Simulation summary

According to r2SCAN+rVV10, SiMe4 adsorbed on bare Ge(100), with buckled dimers (p(2×2)) (not dissociated, surface concentration 0.78E14 cm-2) has a shortest nonbonded distance from adsorbate H to surface Ge of 2.74 Å and a largest change in Si-C bond length on adsorption of 0.013 Å.